the reaction CH2N* → HCN* + H* on Al/Ru-terminated RuAl(110) | optB88-vdW//rev-vdW-DF2 (remark: not checked against measurements) | reaction energy E_rxn, non-interacting separate adsorbates -0.18 eV
reaction Al(CH3CH(CH2)CH3)Cl* → Al(CH3CH(CH2)CH3)* + Cl* on Al/Cu-terminated η2-CuAl(001) (axes b < c < a) | rev-vdW-DF2 (remark: this method puts whole depositions too far uphill) | reaction energy E_rxn, non-interacting separate adsorbates 0.12 eV
Al(C₂H₅)Cl₂(ads) → AlCl₂(ads) + C₂H₅(ads) on Al-terminated ZrAl3-type ZrAl₃(110) | rev-vdW-DF2 (remark: this method puts whole depositions too far uphill) | reaction energy E_rxn, non-interacting separate adsorbates 0.31 eV
the reaction CH3C(O)2CHC(CH2)O* + O* → CH3C(O)2CC(CH2)O* + OH* on Mo(111) | optB88-vdW//rev-vdW-DF2 (remark: not checked against measurements) | reaction energy E_rxn, non-interacting separate adsorbates 0.62 eV
H₂O* → OH* + H* on Rh(111) precovered with 3.0 CH₂CHCH₂/nm², supercell area of 1.01 nm² | optB88-vdW//rev-vdW-DF2 (remark: not checked against measurements) | reaction energy E_rxn, non-interacting separate adsorbates -0.03 eV
loss of one H atom from adsorbed AlHF to the surface, forming AlF* and H*, on Al-terminated Ni₂Al₃(101̄1) | rev-vdW-DF2 (remark: this method puts whole depositions too far uphill) | reaction energy E_rxn, non-interacting separate adsorbates -0.19 eV
the reaction SiF2CH3* → SiFCH3* + F* on Pt(111) | RPBE//rev-vdW-DF2 (remark: not checked against measurements) | reaction energy E_rxn, non-interacting separate adsorbates 1.56 eV
the reaction CHCCHCHCHC* → CHCHCHC* + CHC* on Ni/Si-terminated NiSi(010) (axes b < a < c) | r²SCAN+rVV10//rev-vdW-DF2 (remark: not checked against measurements; the surface itself rearranges) | reaction energy E_rxn, non-interacting separate adsorbates 0.56 eV
CH₃CH₂OH* → CH₃CHOH* + H* on Ru(0001) with 1.3 2,4-dimethylpentadienyl ligands per nm² preadsorbed, 1.59 nm² cell, dmpd: 2,4-dimethylpentadienyl | rev-vdW-DF2 (remark: not checked against measurements) | reaction energy E_rxn, non-interacting separate adsorbates -0.18 eV
a-LaAlO₃, reaction La-O + CH3OH → La-OCH3 + H-O of one molecule with one La-O bond, one 2.45 Å bond, chosen for its low-lying saddle point, between the attacked La (bonded to 7 O) and the leaving O (bonded to 1 Al and 2 La, at 96° and 122° to the bond) | r²SCAN+rVV10 (remark: this method missed its lab check on reaction energies; a learned potential made the glass; other bonds change too; the search is unsure in glasses with a metal; the molecule falls apart with no barrier; the attacked bond doesn't fully break; includes a lasting rearrangement of the glass) | product-state energy with the free molecule plus empty glass as the zero of energy (negative = more stable) -0.21 eV
reaction Si2H6* → 2 SiH3* on Ru/Si-terminated CsCl-type RuSi(110) precovered with 7.2 Cl per nm², supercell area of 0.97 nm² | RPBE//rev-vdW-DF2 (remark: not checked against measurements; the surface itself rearranges; the layer rearranges into a higher form than its reference, and a lower one may exist) | reaction energy E_rxn, non-interacting separate adsorbates 0.05 eV
a-Si₄O₅N₂, reaction Si-O + HBr → Si-Br + H-O of one molecule with one Si-O bond, one representative site, d(Si–O) = 1.64 Å, ∠Si–O–Si = 117°, attacked Si bound to 3 O + 1 N, leaving O to 2 Si | rev-vdW-DF2 on r²SCAN+rVV10 geometries (remark: the same calculation in r2SCAN+rVV10 missed its lab check on reaction energies; a learned potential made the glass) | product-state energy with the free molecule plus empty glass as the zero of energy (negative = more stable) 1.89 eV